compound	system	functional	remark	electronic contribution to the reaction energy [eV]	reaction free energy at 200 °C with each gas at 1 bar [eV]	reaction free energy at 300 °C with each gas at 1 bar [eV]	reaction free energy at 400 °C with each gas at 1 bar [eV]
reaction Ru(EtCp)2(g) + 7 N2H4(g) → Ru(s) + 14 HCN(g) + 16 H2(g)	-	rev-vdW-DF2	this method missed its lab check, putting depositions too far uphill	17.55	-1.75	-4.85	-7.99
reaction Rh(acac)(CO)2(g) + 6 H2O(g) → Rh(s) + 3 CO2(g) + 4 CO(g) + 19/2 H2(g)	acac: acetylacetonate	optB88-vdW//rev-vdW-DF2	this method missed its lab check, putting depositions too far uphill	6.79	-0.76	-1.93	-3.11
reaction Ir(C2H4)2Cp(g) + 20 N2O(g) → Ir(s) + 9 CO2(g) + 9/2 H2(g) + 20 N2(g) + 2 H2O(g)	-	r²SCAN+rVV10//rev-vdW-DF2	this method missed its lab check, putting depositions too far uphill	-48.96	-60.37	-62.41	-64.49
reaction MoO2Br2(g) + 2/9 (CH3)3CNH2(g) → Mo(s) + 8/9 CO2(g) + 1/9 N2(g) + 2 HBr(g) + 2/9 H2O(g)	-	RPBE//rev-vdW-DF2	this method missed its lab check, putting depositions too far uphill	2.11	0.68	0.43	0.18